Simulation summary

## (11̄0) Bi₁₄PdBr₁₆ surface (space group P1̄, #2)
r²SCAN+rVV10 results
E_vac − E_VBM: 6.1 eV

## LiZnGeVN4 (space group I-4)
DFT-HSE06 results
theoretical minimum direct energy gap: 3.04 eV
theoretical energy gap including spin-orbit interaction: 2.69 eV

## SnIr2Te2S (space group P21/c)
DFT-HSE06 results
theoretical energy gap: 1.3 eV

## silicon diiodide (space group P6₃/m, #176)
r²SCAN+rVV10 results
ρ_calc: 3.00 g/cm³
energy relative to the most stable decomposition products: 78 meV atom⁻¹
cohesive energy: 2.85 eV per atom

## Ca₄HfZr₃S₁₂ (space group R3, #146)
DFT-r2SCAN results
heat of formation: -2.0 eV per atom

## Cs₄Mg₃H₁₀ (space group I4/mmm, #139)
r²SCAN+rVV10 results
B_0: 27 GPa

## (101̄1) Pb₃CdRu₄O₁₄ surface (space group R3̄m, #166)
DFT-r2SCAN results
E_surf: 0.9 J/m^2

## TlLa₁₅In₁₅RhO₄₈ (space group P1, #1)
DFT-HSE06 results
theoretical energy gap: 2.6 eV

## CsCu₃Sc₁₂Ge₃Te₁₂ (space group P6̄2m, #189)
DFT-r2SCAN results
theoretical energy gap: 0.0 eV

## SrRu2As2 (space group I4/mmm), (001) surface
DFT-r2SCAN results
E_surf: 0.7 J/m^2

## GdLu₂Al₅O₁₂ (space group I4₁22, #98)
r²SCAN+rVV10 results
theoretical energy gap: 4.9 eV

## MgHf₇C₄N₄ (space group R3m, #160)
DFT (LDA) results
net magnetic moment μ: 0.0 μB/atom

## cesium metaniobate (space group Pbcm, #57)
DFT-r2SCAN results
net magnetic moment μ: 0.0 μB/atom

## Cs₅Li₆Sc₃₆In₂₇Te₇₄ (space group R3, #146)
r²SCAN+rVV10 results
ρ_calc: 5.47 g/cm³
energy relative to the most stable decomposition products: 64 meV atom⁻¹
cohesive energy: 3.93 eV per atom
electronic DOS g(E_F): 0.04 per eV per atom

## Zn₂AlSbSe₂ (space group Imm2, #44)
G0W0 with spin-orbit coupling results
theoretical energy gap: 1.9 eV

## Cs2BaO2 (space group R-3m), (0001) surface
r²SCAN+rVV10 results
E_vac − E_VBM: 1.6 eV

## BaHgO₂ (space group R3̄m, #166)
DFT-HSE06 results
theoretical minimum direct energy gap: 4.03 eV
theoretical energy gap including spin-orbit interaction: 3.96 eV
ρ_calc: 6.42 g/cm³
energy relative to the most stable decomposition products: -226 meV atom⁻¹

## Ti2WAl (space group Fm-3m)
DFT-r2SCAN results
mean atomic volume: 16 Å3/atom

## MnNiGe (space group P6̄2m, #189)
DFT-r2SCAN results
heat of formation: -0.3 eV per atom

## (0001) Cu₁₁S₉ surface (space group R3m, #160)
DFT-r2SCAN results
E_surf: 0.2 J/m^2

## MnSb₂O₄ (space group P4₂/mbc, #135)
r²SCAN+U results
ρ_calc: 5.22 g/cm³
energy relative to the most stable decomposition products: -34 meV atom⁻¹
lab value: density = 5.31 g/cm³ (Pb3O4 type, X-ray density)

## Ti₂OsO₆ (space group P4̄2₁m, #113)
DFT-r2SCAN results
net magnetic moment μ: 0.0 μB/atom

## NiIrGa₂ (space group Fm3̄m, #225)
r²SCAN+rVV10 results
heat of formation: -0.4 eV per atom

## KLi2P (space group Pmmn), (011) surface
DFT-r2SCAN results
E_surf: 0.4 J/m^2

## K₇BaW₈O₂₄ (space group Pm3̄m, #221)
DFT-r2SCAN results
shear modulus: 131 GPa
elastic modulus: 329 GPa

## (111) Ta₂Ir₂GaSb surface (space group I4̄2d, #122)
r²SCAN+rVV10 results
remark: may be polar
E_surf: 2.5 J/m^2

## TbInSe₂ (space group R3̄m, #166)
DFT-r2SCAN results
mean atomic volume: 29 Å3/atom

## Bi₂TeO₆ (space group P4₂/mnm, #136)
DFT-HSE06 results
theoretical energy gap: 2.6 eV

## Ti₅N₂ (space group C2/c, #15)
DFT-r2SCAN results
B_0: 183 GPa

## RaCa₇W₈O₃₂ (space group P4̄, #81)
r²SCANh results
ρ_calc: 6.37 g/cm³
energy relative to the most stable decomposition products: 22 meV atom⁻¹

## CsPb₂₆Se₂₆F (space group R3m, #160)
HSEsol results
net magnetic moment μ: 0.0 μB/atom

## 4H-gallium monoarsenide (space group P6₃mc, #186)
DFT-r2SCAN results
ρ_calc: 5.28 g/cm³
energy relative to the most stable decomposition products: 5 meV atom⁻¹
cohesive energy: 3.29 eV per atom
lab value: GaAs (F-43m): cohesive energy = 156 kcal/mol; GaAs (cubic, F-43m): density = 5307 kg/m³ (single crystal)